DFT results

Task: estimate the revTPSS result for PtCo$_{2}$Ni$_{2}$Si$_{10}$ in R3m, no. 160 (remark: doubtful: it includes the strain energy of another functional's geometry).
Answer: heat of formation -0.5 eV atom⁻¹

Task: estimate the HSE06 hybrid DFT result for MnLi$_{4}$Au in Cmmm, no. 65 (remark: not the ground state; doubtful: it includes the strain energy of another functional's geometry).
Answer: heat of formation -0.2 eV atom⁻¹

Task: estimate the vdW-DF3-opt2 result for NaCdF$_{3}$ in R3c, no. 161.
Answer: heat of formation -2.5 eV atom⁻¹

Q: What does vdW-DF-C09 give for Pd7Ge2Si2 in P3m1 (remark: doubtful: it includes the strain energy of another functional's geometry)?
A: The heat of formation is -0.4 eV atom⁻¹.

Task: estimate the DFT (PBEsol) result for Ta$_{2}$Au$_{9}$Ni in P4/mmm, no. 123.
Answer: heat of formation 0.2 eV atom⁻¹

Task: estimate the r2SCAN+rVV10 result for C$_{14}$H$_{24}$Ge$_{2}$ in C2/m, no. 12.
Answer: heat of formation -0.1 eV atom⁻¹

Q: What does optPBE-vdW give for Pt$_{7}$Pd$_{2}$ in P-31m, no. 162 (remark: doubtful: it includes the strain energy of another functional's geometry)?
A: The heat of formation is 0.0 eV atom⁻¹.

Q: What does HSE06 hybrid DFT give for Cr$_{6}$C$_{5}$ in C2/m, no. 12?
A: The heat of formation is 0.6 eV atom⁻¹.

Q: What does DFT-LDA give for TaNbN in P4/nmm (remark: doubtful: it includes the strain energy of another functional's geometry)?
A: The heat of formation is -1.0 eV atom⁻¹.

Task: estimate the r2SCAN meta-GGA result for Ca$_{2}$HfS$_{4}$ in Pbam, no. 55.
Answer: heat of formation -2.2 eV atom⁻¹

Q: What does r2SCAN meta-GGA give for Cd$_{5}$Zn$_{2}$Se$_{2}$Te$_{5}$ in R3m, no. 160?
A: The heat of formation is -0.6 eV atom⁻¹.

Task: estimate the PET-OMat-S (machine-learned potential) result for Sn5S4Se in I4/m.
Answer: heat of formation -0.4 eV atom⁻¹

Q: What does WC give for Mg$_{3}$LiAg$_{2}$ in P4/mmm, no. 123?
A: The heat of formation is -0.2 eV atom⁻¹.

Task: estimate the r2SCAN meta-GGA result for AuGa$_{4}$Sb in R-3m, no. 166.
Answer: heat of formation 0.0 eV atom⁻¹

Task: estimate the r2SCAN meta-GGA result for WAs in Cmcm, no. 63.
Answer: heat of formation 0.2 eV atom⁻¹

Q: What does r2SCAN+SOC give for Zr$_{2}$GeC MAX phase in P6$_{3}$/mmc, no. 194?
A: The heat of formation is -0.9 eV atom⁻¹.

Task: estimate the MACE-MPA-0+D3(BJ) (machine-learned potential) result for ordered In$_{0.5}$Al$_{0.5}$P$_{0.75}$Sb$_{0.25}$ in Cm, no. 8.
Answer: heat of formation -0.3 eV atom⁻¹

Q: What does MS-B86bl give for VPd$_{2}$Au in R-3m, no. 166 (remark: doubtful: it includes the strain energy of another functional's geometry)?
A: The heat of formation is -0.2 eV atom⁻¹.

Task: estimate the r2SCAN+rVV10 result for RuCoAl in Cmcm, no. 63 (remark: doubtful: it includes the strain energy of another functional's geometry).
Answer: heat of formation -0.2 eV atom⁻¹

Task: estimate the RPA@PBEsol result for RhCo$_{3}$O in Pm-3m, no. 221 (remark: doubtful: it includes the strain energy of another functional's geometry).
Answer: heat of formation -0.1 eV atom⁻¹

Q: What does SevenNet-l3i5 (machine-learned potential) give for Ba$_{2}$AgLiTe$_{2}$F$_{2}$ in P-4m2, no. 115?
A: The heat of formation is -2.2 eV atom⁻¹.

Q: What does r2SCAN meta-GGA give for Al$_{5}$NP$_{2}$As$_{2}$ in R3m, no. 160?
A: The heat of formation is -0.6 eV atom⁻¹.

Q: What does DFT-LDA give for V$_{2}$Se$_{3}$ in R-3, no. 148 (remark: doubtful: it includes the strain energy of another functional's geometry)?
A: The heat of formation is -0.7 eV atom⁻¹.

Q: What does PET-OMAD-S (machine-learned potential) give for ordered Ti$_{3}$In$_{0.5}$Ga$_{0.5}$N in P4/mmm, no. 123?
A: The heat of formation is -1.1 eV atom⁻¹.